{"compound": "monoclinic HfO2", "space_group": "P21/c", "system": "vanadium (V, which isn't a vacancy) on Hf's site, charge 0, spin 1/2, about C1 symmetry, nucleus: O with 1 V at 1.95 Å and 2 Hf at 2.05 to 2.06 Å, 1.95 Å from the atom with the most spin", "method": "r²SCAN on HSE06 geometries", "remark": "in a test radical the isotropic part was over 25% off the all-electron value", "isotropic ¹⁷O HFCC [MHz]": 1.27, "¹⁷O anisotropic hfi parameter (A∥ − a)/2 [MHz]": -3.19}